Calculated properties

With RPBE ΔSCF on r2SCAN+rVV10 geometries, we obtain for a surface W atom (bonded to 10 W, and to P of the adsorbate; level with the adsorbate-free surface's top heavy atom) beside reacted BuPO3H2 (split into C4H10O2P (on W) and OH (on W)) on bare W(110) slab (surface concentration Γ = 0.67 nm⁻²) (remark: its lab check passed, but had no case like this; other products may be lower) a core-level W 4f7/2 binding energy (from the Fermi level, calibrated to one measured line) of 30.91 eV and a core-level W 4f7/2 binding-energy shift (relative to the substrate's own line) of -0.48 eV. Calculations on a W atom (in CH3Cl3W; bonded to C and 3 Cl, and to O of the surface) of the adsorbed product of the step O-WCl4* + AlMe3 → O-WMeCl3* + AlMe2Cl (earlier: WCl5 binds at O-H and loses Cl as HCl) on silanol-terminated SiO2 (α-cristobalite, (101) face) with 4.9 single ≡Si–OH sites per nm² (surface concentration Γ = 0.61 nm⁻²) with HSE06 ΔSCF on r2SCAN+rVV10 geometries (remark: its lab check passed, but had no case like this; its calibration, in a metal, may not carry over; the product may have lower forms; about the mean of a spin-split line; less sure for a transition metal in a compound) yield a core-level W 4f7/2 binding energy (from the vacuum level of the adsorbate-free surface, calibrated to one measured line) of 40.82 eV. Calculations on a W atom (bonded to 1 H at 1.81 Å and 8 W at 2.64 to 3.33 Å; bonded to the added H; in the electrode's outer plane that the polarization points away from) at interstitial H (1.5 Å into the orthorhombic Hf0.5Zr0.5O2 from the electrode's outer plane that the polarization points away from) in a stack of orthorhombic Hf0.5Zr0.5O2 between W(001) electrodes with LAK ΔSCF on r2SCAN geometries (remark: atoms' shifts narrowly missed their lab check; one small model of the interface) yield a core-level W 4f7/2 binding energy (from the Fermi level, calibrated to one measured line) of 30.76 eV and a core-level W 4f binding-energy shift (relative to the mean line inside the electrode without the defect) of -0.25 eV. With r2SCAN ΔSCF on r2SCAN+rVV10 geometries, we obtain for a W atom (in C4O4W; bonded to 4 C, and to 2 Ta of the surface) of the adsorbed product of the step W(CO)5* → W(CO)4* + CO* (earlier: W(CO)6 dissociates at its bond to CO) on bare Ta(110) slab (surface concentration Γ = 0.81 nm⁻²) (remark: its lab check passed, but had no case like this; its calibration, in a metal, may not carry over; the product may have lower forms; less sure for a transition metal in a compound) a core-level W 4f7/2 binding energy (from the Fermi level, calibrated to one measured line) of 31.25 eV. With PBEsol ΔSCF on r2SCAN geometries, we obtain for a W atom (bonded to 1 O at 2.31 Å and 8 W at 2.67 to 3.33 Å; 2.7 Å from the defect's centre; 0.3 Å outside the electrode's outer plane) at Si on Hf's site (2.8 Å into the monoclinic HfO2(010) from the electrode's outer plane) in a stack of monoclinic HfO2(010) between W(110) electrodes (remark: atoms' shifts narrowly missed their lab check; one small model of the interface; includes a wider rearrangement of the stack; atoms move off their sites) a core-level W 4f7/2 binding energy (from the Fermi level, calibrated to one measured line) of 31.27 eV, a core-level W 4f binding-energy shift (relative to the mean line inside the electrode without the defect) of 0.18 eV, an initial-state part of the W 4f shift (relative to the mean line inside the electrode without the defect) of 0.37 eV and a final-state (screening) part of the W 4f shift (relative to the mean line inside the electrode without the defect) of -0.19 eV. Calculations on an added W atom (bonded to 5 O at 1.88 to 2.53 Å and 1 W at 2.69 Å; 2.4 Å into the amorphous Al2O3 from the electrode's outer plane) at W on Al's site (2.4 Å into the amorphous Al2O3 from the electrode's outer plane) in a stack of amorphous Al2O3 between W(110) electrodes with 6.2 more O per nm² with r2SCAN ΔSCF (remark: atoms' shifts narrowly missed their lab check; one small model of the interface; the stack has a lower, rebuilt form; includes a wider rearrangement of the stack; a final state screened by an electron from the metal, up to 1 eV under the poorly screened one) yield a core-level W 4f7/2 binding energy (from the Fermi level, calibrated to one measured line) of 32.54 eV and a core-level W 4f binding-energy shift (relative to the mean line inside the electrode without the defect) of 1.43 eV. Calculations on a W atom (in F5W; bonded to 5 F, and to O of the surface) of the adsorbed product of the step O-H* + WF6 → O-WF5* + HF on OH-terminated bixbyite In2O3(111) with a bridging OH density of 3.4 nm⁻² (surface concentration Γ = 0.56 nm⁻²) with PBEsol ΔSCF on r2SCAN+rVV10 geometries (remark: its lab check passed, but had no case like this; its calibration, in a metal, may not carry over; the product may have lower forms; less sure, as electrons probably drifted into a level that the hole pulls down; functionals disagree widely; less sure for a transition metal in a compound) yield a core-level W 4f7/2 binding energy (from the vacuum level of the adsorbate-free surface, calibrated to one measured line) of 40.60 eV. With RPBE ΔSCF on r2SCAN+rVV10 geometries, we obtain for a W atom (in C4O4W; bonded to 4 C, and to 3 Co of the surface) of the adsorbed product of the step W(CO)5* → W(CO)4* + CO* (earlier: W(CO)6 dissociates at its bond to CO) on bare Co(0001) slab (surface concentration Γ = 1.19 nm⁻²) (remark: its lab check passed, but had no case like this; its calibration, in a metal, may not carry over; the product may have lower forms; less sure for a transition metal in a compound) a core-level W 4f7/2 binding energy (from the Fermi level, calibrated to one measured line) of 30.82 eV.